Computed values

tetragonal Rh₂CoIn (I4/mmm)
functional: SevenNet-l3i5 (machine-learned potential)
remark: doubtful: it relaxed to a cell whose proportions differ from the given one's by over 8%
bulk modulus B: 154 GPa

Si5Se6 (C2/m)
functional: MACE-MPA-0 (machine-learned potential)
bulk modulus B: 30 GPa

tetragonal Ta₈Co (I4/mmm)
functional: EAM (force field)
bulk modulus B: 175 GPa

rhombohedral MnAl₂GeO₆ (R3), in the unit cell of MnAl₂SnO₆
functional: HSE06
bulk modulus B: 167 GPa

K5AuAs2 (R-3m)
functional: r²SCAN
bulk modulus B: 21 GPa

orthorhombic Rh₆CoPt (Cmmm)
functional: PBEsol
bulk modulus B: 281 GPa

La2AgGa (Fm-3m)
functional: HSE06
bulk modulus B: 52 GPa

orthorhombic Ni₃Fe (Pmmm)
functional: r²SCAN
bulk modulus B: 208 GPa

trigonal Cu₂TiN₂ (P3̄m1)
functional: LDA
bulk modulus B: 216 GPa

tetragonal SnSb₃ (I4/mmm)
functional: r²SCAN
bulk modulus B: 60 GPa

tetragonal PtPdCuGa (P4mm)
functional: r²SCAN
bulk modulus B: 186 GPa

cubic Ir₇Cd (Fm3̄m)
functional: GFN1-xTB (tight binding)
bulk modulus B: 192 GPa